Computed values

We ran r²SCAN with semicore states on an O atom (bonded to 4 Zn at 1.93 to 2.05 Å) (the lower in coupling of 2 such) in amorphous Ga-Zn-O with Ga:Zn = 1:5 (undefected host, quenched structure no. 2) (remark: such values missed their lab check; a learned potential made the glass) and found that its nuclear quadrupole coupling constant C_Q of ¹⁷O is -2.69 MHz.
When an O atom (bonded to 1 In and 2 Zn; 3.36 Å from the defect) at an O vacancy (charge 0; the missing O was bonded to 1 In, 1 Ga and 1 Zn; nearest metals In at 1.1 Å, Zn at 1.8 Å, Ga at 2.9 Å, Zn at 3.1 Å and Zn at 3.3 Å) in amorphous 1:1:4 indium-gallium-zinc oxide is calculated with DFT (r2SCAN) (remark: such values missed their lab check; a learned potential made the glass), the nuclear quadrupole coupling constant C_Q of ¹⁷O is 4.00 MHz and the EFG asymmetry parameter η is 0.18.
We ran LAK on r²SCAN geometries on an O atom (bonded to 2 In and 2 Ga; 3.66 Å from the defect) at an O vacancy holding one H (charge +1; as H on metal; the missing O was bonded to 3 In and 1 Ga; nearest metals In at 1.9 Å, In at 2.1 Å, Ga at 2.4 Å, In at 2.4 Å and Ga at 3.3 Å) in InGaZnO4 (amorphous) (remark: such values missed their lab check; a learned potential made the glass; includes a lasting rearrangement of the glass) and found that its nuclear quadrupole coupling constant C_Q of ¹⁷O is -1.41 MHz.
When an O atom (neighbours Ga at 1.85 Å (which has 4 O), Ga at 1.86 Å (4 O), Ga at 1.88 Å (5 O); 2.97 Å from the defect) at an O vacancy holding one H (charge +1; as H on metal; the missing O was bonded to 3 Ga; nearest metals Ga at 1.9 Å, Ga at 2.3 Å, Ga at 2.3 Å, Zn at 2.5 Å and Ga at 3.4 Å) in amorphous In-Ga-Zn oxide (In:Ga:Zn = 1:2:1) is calculated with DFT (r2SCAN) (remark: such values missed their lab check; a learned potential made the glass), the nuclear quadrupole coupling constant C_Q of ¹⁷O is 5.59 MHz and the EFG asymmetry parameter η is 0.42.